Simulation summary

RbKSrCr$_2$O$_8$ (No. 160) by r²SCAN (remark: doubtful: the cell and its end members may not have kept one structure) => ΔH$_{mix}$ relative to K$_2$SrCr$_2$O$_8$ (R$\bar{3}$m) and Rb$_2$SrCr$_2$O$_8$ (R$\bar{3}$m) 3.098 meV per atom